When Mg2AsP7 (P1) is calculated with PBEsol0+SOC, the calculated band gap is 1.61 eV.

When Hf2V3Cu (No. 166) is calculated with MACE-MPA-0 (machine-learned potential), the elastic tensor component C44 is 43.20 GPa, the polycrystalline Poisson's ratio ν (Hill average) is 0.360, the polycrystalline longitudinal sound velocity is 4.176 km/s, the transverse wave speed cT in a polycrystalline solid is 1.952 km/s and the θD from the mean sound velocity is 259.6 K.

When TaAs (tantalum monoarsenide) (No. 109) (uniaxial [001] strain of +0.5%) is calculated with r²SCAN, the lowest zone-centre optic mode frequency (negative when imaginary) is 123.8 1/cm.

We ran vdW-DF2 on ZnGa4P4S (No. 160) (+1% (11-20) biaxial strain) and found that its calculated band gap is 0.60 eV.